r²SCAN predicts that trigonal WTa2SiC4 [P3m1] (-1.6% biaxial strain in the (0001) plane) has a volume of 12.6 Å³/atom.
PET-MAD-S 1.6+D3(BJ) (machine-learned potential) gives KRbMg3GeP4 [P2] (+2.4% uniaxial strain along [001]) a volume of 24.8 Å³/atom.
r²SCAN predicts that Ta2NbV3Mn6 [Cmmm] (+2% biaxial strain in the (010) plane) has a volume of 13.2 Å³/atom.
optB86b-vdW predicts that monoclinic ThAg2K2S4 [C2/m] has a volume of 24.6 Å³/atom.
PET-OMat-S (machine-learned potential) predicts that MgCuPd2 [P4/mmm] has a volume of 14.6 Å³/atom.
PBEsol gives rhombohedral Al3NiW2 [R-3m] (-3% uniaxial strain along [0001]) a volume of 13.3 Å³/atom.
LDA gives MgAlPSe [R3m] a volume of 22.5 Å³/atom.
MS0 predicts that In2Al2Sb3As [R3m] has a volume of 30.6 Å³/atom.
optB88-vdW predicts that tetragonal BiGa2Sb [P-4m2] has a volume of 32.2 Å³/atom.
Stillinger-Weber (force field) predicts that trigonal Zn2Cd4SSe5 [P3m1] has a volume of 25.5 Å³/atom.
r²SCAN predicts that triclinic Ag3SbS2TeSe [P1] has a volume of 26.8 Å³/atom.
vdW-DF3-opt1 predicts that cubic Pt3Ir [Pm-3m] has a volume of 15.0 Å³/atom.
r²SCAN gives orthorhombic PtTa [Cmcm] (+1.5% biaxial strain in the (010) plane) a volume of 16.9 Å³/atom.
HSE06 gives Mg3Cu3S4Te2 [P3m1] a volume of 22.7 Å³/atom.
PBE0 gives rhombohedral Zn2KBO3Cl2 [R32] (+1.5% biaxial strain in the (0001) plane) a volume of 21.4 Å³/atom.
r²SCAN gives Ba4Po3S [Pm-3m] a volume of 43.6 Å³/atom.
PET-OMAD-S (machine-learned potential) gives tetragonal Hf3SiO8 [I-42m] a volume of 10.4 Å³/atom.
PET-OMAD-S+D3(BJ) (machine-learned potential) predicts that monoclinic AlBiTe3 [P2_1/m] has a volume of 32.8 Å³/atom.
TM predicts that γ-Ge3N4 [Fd-3m] has a volume of 10.0 Å³/atom.
r2SCAN+D3(BJ) predicts that monoclinic GeTiO4 [Cc] has a volume of 18.7 Å³/atom.
r2SCAN+rVV10 predicts that LiLaOS [P4/nmm] has a volume of 17.4 Å³/atom.
TM gives tetragonal Ru4ZrSi3 [P4/mmm] a volume of 13.5 Å³/atom.
MACE-MPA-0 (machine-learned potential) gives orthorhombic Ag3Zn3Au2La4 [Fmm2] a volume of 24.2 Å³/atom.
r2SCAN+SOC predicts that monoclinic KHClI [Pm] (at 2 GPa) has a volume of 27.5 Å³/atom.